Computed values

## gas-phase dissociative electron attachment e⁻ + IrCp(C2H4) → Ir(C2H4)⁻ + Cp
PBE0-D3(BJ)//ωB97X-D3(BJ) results
remark: not checked against measurements; a ground state's spin is unsure
thermochemical threshold at 0 K: 3.24 eV

## ion-pair production in the gas phase (e + ZrF(OH)3 → Zr(OH)3⁺ + F⁻ + e)
r²SCAN-D4//ωB97X-D3(BJ) results
remark: not checked against measurements
thermochemical threshold at 0 K: 9.70 eV

## the gas-phase dissociative electron attachment e⁻ + AlFBr2 → AlBr2⁻ + F
r²SCAN-D4//ωB97X-D3(BJ) results
remark: not checked against measurements
thermochemical threshold at 0 K: 4.15 eV

## dissociative attachment of a free electron to RhH(CO)3 (gas phase, products Rh(CO)3⁻ and H)
PBE0-D3(BJ)//ωB97X-D3(BJ) results
remark: not checked against measurements
thermochemical threshold at 0 K: 0.60 eV

## gas-phase dissociative ionization e⁻ + SiH3(CH2tBu) → SiH3⁺ + CH2tBu + 2 e⁻
ωB97M-V//ωB97X-D3(BJ) results
remark: not checked against measurements
thermochemical threshold at 0 K: 11.65 eV

## gas-phase dissociative ionization e⁻ + GaMe(iPr) → Ga(iPr)⁺ + CH3 + 2 e⁻
r²SCAN-D4//ωB97X-D3(BJ) results
remark: not checked against measurements
thermochemical threshold at 0 K: 8.38 eV

## gas-phase ion-pair formation e⁻ + AlMe(O2CH) → AlMe⁺ + O2CH⁻ + e⁻
ωB97M-V//ωB97X-D3(BJ) results
remark: not checked against measurements
thermochemical threshold at 0 K: 8.33 eV

## gas-phase dissociative ionization e⁻ + RhCp(NH3) → Rh(NH3)⁺ + Cp + 2 e⁻
ωB97M-V//ωB97X-D3(BJ) results
remark: not checked against measurements
thermochemical threshold at 0 K: 9.24 eV

## gas-phase dissociative ionization e⁻ + SiPh(OMe)3 → SiPh(OMe)2⁺ + OCH3 + 2 e⁻
r²SCAN-D4//ωB97X-D3(BJ) results
remark: not checked against measurements
thermochemical threshold at 0 K: 10.67 eV

## the gas-phase ion-pair formation e⁻ + MoO2Cl(OtBu) → MoOCl(OtBu)⁺ + O⁻ + e⁻
PBE0-D3(BJ)//ωB97X-D3(BJ) results
remark: not checked against measurements
thermochemical threshold at 0 K: 12.64 eV

## Cl-atom loss on electron ionization of gaseous InCl2(OCH2CF3) (products: InCl(OCH2CF3)⁺ + Cl + 2 e⁻)
ωB97M-V//ωB97X-D3(BJ) results
remark: not checked against measurements
thermochemical threshold at 0 K: 11.45 eV

## gas-phase dissociative electron attachment e⁻ + Ru(allyl)Cl(CO) → RuCl(CO)⁻ + allyl
PBE0-D3(BJ)//ωB97X-D3(BJ) results
remark: not checked against measurements
thermochemical threshold at 0 K: 0.74 eV